First-principles data

Task: estimate the DD-RSH-CAM result for 15R-ZnS (R3m).
Answer: calculated widest gap near the Fermi level 4.169 eV and calculated gap between filled and empty levels 4.169 eV
In the lab, ZnS (phase not stated) shows a band gap of 3.7 eV (bulk).

Q: What does LDA give for Al substituting for Zn in PtAu2Zn (P4mm) (12.5% Al)?
A: The density of states within about 0.4 eV of the Fermi level is 0.293 states/eV per atom.

Q: What does r²SCAN+D4 give for a neutral Be vacancy defect (VBe) in BeZn₃S₂Se₂ (Cmm2) (calculated in a cell of 32 atoms) (remark: doubtful: the moment doesn't fit the electron count, so bands are partly filled on this k-mesh)?
A: The net spin moment of the cell is 0.820 μB and the largest spin moment on one atom is 0.147 μB.

Task: estimate the PBEsol result for N-site O (ON) (3-fold site) in a sheet of W₂N₃ (1 out of 21).
Answer: work function 7.05 eV